compound & symmetry & case & theory & result \\
\hline
HfVS$_{4}$ & - & 2D form & r2SCAN+rVV10 & net moment 0.17 μB per atom \\
WGeSi & I4mm & - & vdW-DF & density of states within about 0.2 eV of the Fermi level 0.155 states/eV per atom; mean Fermi velocity 4.957 10⁵ m/s \\